unsupported 6-cation-layer ZrO2 (110) slab cleaved from the tetragonal P42/nmc phase, indexed to lattice parameters 3.6, 3.6 and 5.2 Å, peroxo groups on both faces, from 1 added O per 26 Å² cell on each by LDA on r2SCAN+rVV10 geometries (remark: not checked against measurements; it may have no barrier to the lower form; only metastable) -> γ_surf (mean of both faces, relative to the crystal and free O2 at 0 K) 1.79 J m⁻², formation energy relative to monoclinic P21/c bulk and gas-phase O2 at 0 K 547.6 meV per cation, ΔE per O added as peroxide (from bare film + O2, ΔE < 0 favourable) -0.596 eV, vacuum-level difference ΔE_vac between the two sides (absolute value) 0.00 eV
a free-standing (110) film of 8 cation layers cut from monoclinic (P21/c) HfO2, with 1 × (O replaced by NH) on each face per 38 Å² cell by HSE06 on r2SCAN+rVV10 geometries (remark: not checked against measurements) -> γ_surf (mean of both faces, relative to the crystal and free NH3 and H2O at 0 K) 1.97 J m⁻², E_form referenced to monoclinic P21/c bulk and free molecular NH3 and H2O at 0 K 582.7 meV per cation, reaction energy ΔE per replacement of O with NH on the pristine film, consuming NH3 and releasing H2O (negative if favourable) 1.093 eV
pentamolybdenum trisilicide (Mo5Si3) (space group I4/mcm), (100)-oriented surface, outer planes as cut: Si2/Mo2/Mo2Si2/Mo2 at depths of 0.0/0.9/1.6/2.4 Å, axes: 9.7 × 9.7 × 4.9 Å by RPBE//rev-vdW-DF2 (remark: not checked against measurements) -> γ_surf (at mid-range chemical potentials) 2.02 J m⁻²
unsupported (100) thin film of I41/amd anatase TiO2 with a thickness of 12 metal-atom layers, zero adsorbate coverage by r2SCAN on r2SCAN+rVV10 geometries (remark: not checked against measurements) -> γ_surf (mean of both faces) 0.79 J m⁻², vacuum-level difference ΔE_vac between the two sides (absolute value) 0.03 eV